Formula; Symmetry; Case; Functional; Remark; Result
niobium(III) nitride; No. 225; constant hydrostatic P = 4 GPa, tension ∥ [111], other σij relaxed, σ and ε referenced to the state under P alone; r2SCAN; in r2SCAN the structure is unstable, or nearly so, even before it's strained; "strain enthalpy at 1% tensile strain 0.6 meV/atom; strain enthalpy at 2.5% tensile strain 3.8 meV/atom; strain enthalpy at 5% tensile strain 15.9 meV/atom; strain enthalpy at 7.5% tensile strain 35.8 meV/atom; strain enthalpy at 10% tensile strain 61.9 meV/atom; strain enthalpy at 12.5% tensile strain 91.3 meV/atom"
platinum dialuminide; No. 225; CaF2 prototype, tensile axis ∥ [100], constant hydrostatic P = 4 GPa, other σij relaxed, σ = ε = 0 under pressure alone; r2SCAN; past the first instability in r2SCAN; "strain enthalpy at 40% tensile strain 622.1 meV/atom; strain enthalpy at 42.5% tensile strain 699.7 meV/atom; strain enthalpy at 45% tensile strain 779.8 meV/atom; strain enthalpy at 47.5% tensile strain 861.6 meV/atom; strain enthalpy at 50% tensile strain 944.9 meV/atom; strain enthalpy at 52.5% tensile strain 1029.0 meV/atom"